DFT results

vdW-DF predicts that Ca2CdZnSe2S2 (space group C2) has a conduction-band effective mass of 0.23 m_e. SOGGA predicts that KSrP (space group R-3m, No. 166) has a conduction-band effective mass of 0.22 m_e. DFT-HSE06 gives SrCa$_2$O$_3$ (space group Immm, No. 71) a computed E$_g$^dir of 4.171 eV. RS-DDH predicts that MgZn$_2$CdTe$_4$ (space group Pm, No. 6) has a computed electronic band gap of 2.02 eV. DFT-r2SCAN gives PdAuCu (space group I4mm) (on the lattice of PdAuAg) a density of states N(E) averaged over approximately E$_F$ ± 0.2 eV of 0.422 states/eV per atom, an average Fermi velocity of 7.464 10⁵ m/s, a direction-averaged Drude plasma frequency of 6.681 eV, a Drude plasma frequency for light polarized in the basal plane of 6.770 eV, a c-axis unscreened plasma energy of 6.499 eV and a direction-averaged ρλ of 9.397 10⁻¹⁶ Ω m². AM05 predicts that Ta$_4$ZrRh (space group P4/mmm, No. 123) (remark: doubtful: it includes the strain energy of another functional's geometry) has a formation energy from the elements of -0.09 eV/atom. DFT-r2SCAN gives Ag2GeO3 (space group Cc) an average distance from the Ag site to the atoms in its nearest-neighbour shell of 2.255 Å. DFT-r2SCAN predicts that Ga$_3$Al$_2$As$_4$Sb (space group R3m, No. 160) has a minimum optical phonon frequency ω$_{min}$ at the Γ point (imaginary modes negative) of 40.98 cm-1. DFT-PBEsol gives MgAgP (space group P4/nmm) a C$_{44}$ of 39.41 GPa, a Poisson's ratio (Hill) of 0.319, a longitudinal sound speed in the polycrystalline material of 5.117 km s⁻¹, a polycrystalline transverse sound velocity of 2.640 km s⁻¹ and a Debye temperature Θ$_D$ from the average sound velocity of 340.5 K. r2SCAN+SOC predicts that Mo$_3$Al (space group Immm, No. 71) has a volume of 15.4 Å³ per atom. LAK predicts that PbSi$_3$Ge$_4$ (space group R3m, No. 160) has a density of states N(E) averaged over approximately E$_F$ ± 0.2 eV of 0.100 states/eV per atom. DFT-HSE06 gives Sn$_2$PbC (space group I-42d, No. 122) a Γ-point frequency of the computational cell's topmost phonon branch of 512.8 cm-1.